PBEsol predicts that CuScTe2 [R-3m] has an average volume per atom of 23.2 Å³/atom.

PBEsol gives BaSrNb2O6 [P4/mmm] (at the lattice parameters of BaSrPb2O6) a mean NN distance of 2.301 Å and an average distance from the Nb site to its 6 nearest neighbors of 2.126 Å.

LDA predicts that MgGeO2 [P4mm] (at 3 GPa) has a harmonic mean of the directional hole effective masses of 0.991 m₀.

PBE predicts that Cd2Hg2S2TeSe [Pm] (+0.8% uniaxial deformation along [001]) has an average volume per atom of 29.9 Å³/atom.

PBEsol gives IrSb3 [Im-3] (remark: doubtful: the gap is so narrow that the bands may be crossed or inverted) a theoretical smallest direct gap of 0.131 eV.

LDA gives GeGa4Te7 [P-3m1] an average volume per atom of 25.7 Å³/atom.

rev-vdW-DF2 predicts that HfNbN2 [P-6m2] (on the lattice of HfMoN2) has a near-Fermi-level density of states (DOS, window half-width ≈ 0.2 eV) of 0.483 states/eV per atom and a mean carrier speed at the Fermi energy of 5.588 10⁵ m/s.

PET-OMat-S (machine-learned potential) gives Sr7CaTi8O24 [Pm-3m] (biaxially strained by +0.5% in the (111) plane) an average volume per atom of 12.3 Å³/atom.